Ta(110)/rhombohedral LaAlO3(10-14) junction
functional: r2SCAN+rVV10
remark: this method failed a lab check: work of separation
work of separation (WoS): 2.24 J m-2

Immm Sr2PdO3(001) on P63mc InN(10-10)
functional: r2SCAN+rVV10
work of separation (WoS): 1.18 J m-2
minimum distance across the interface d_min: 2.21 Å
interfacial dipole: -2.43 eV

Cu2ZnSiS4(010)/V2O5(001) junction
functional: r2SCAN+rVV10
work of separation (WoS): 0.67 J m-2
minimum distance across the interface d_min: 1.94 Å
interfacial dipole: -2.12 eV

Ir(001) bonded to rock salt-type KBr(110)
functional: r2SCAN+rVV10
remark: this method failed a lab check: a work of adhesion's change between two substrates
interfacial cleavage energy: 0.74 J m-2
work of adhesion (lesser of the work of separation and twice the metal surface energy): 0.74 J m-2
wetting angle θ: 142 deg

BaAgP(10-12)/ScNiSb(110) junction
functional: r2SCAN+rVV10
work of separation (WoS): 1.72 J m-2
minimum distance across the interface d_min: 2.30 Å
interfacial dipole: -1.29 eV

Im-3m Na(110) on P42/mnm MgF2(110)
functional: r2SCAN+rVV10
remark: this method failed a lab check: work of separation
work of separation (WoS): 0.49 J m-2

GaP(110)/Ga2Te5(101) junction
functional: r2SCAN+rVV10
work of separation (WoS): 0.91 J m-2
minimum distance across the interface d_min: 2.37 Å
interfacial dipole: 0.11 eV

NiAl(110) on BeO(11−20) (wurtzite structure)
functional: r2SCAN+rVV10
remark: this method failed a lab check: a work of adhesion's change between two substrates
interfacial cleavage energy: 0.37 J m-2
work of adhesion (lesser of the work of separation and twice the metal surface energy): 0.37 J m-2
wetting angle θ: 144 deg

Pbam Ti9Se2(010) on Pnma Zr3N4(100)
functional: r2SCAN+rVV10
remark: this method failed a lab check: work of separation
work of separation (WoS): 2.32 J m-2

P43212 ZnP2(001) on R-3m RbHoO2(0001)
functional: r2SCAN+rVV10
work of separation (WoS): 0.23 J m-2
minimum distance across the interface d_min: 3.40 Å
interfacial dipole: 2.06 eV

CaF2(111)/MgSiAs2(110) junction
functional: r2SCAN+rVV10
work of separation (WoS): 0.56 J m-2
minimum distance across the interface d_min: 1.69 Å
interfacial dipole: -1.49 eV

Im-3m Ta(100) on Fm-3m NaI(100)
functional: r2SCAN+rVV10
remark: this method failed a lab check: work of separation
work of separation (WoS): 0.47 J m-2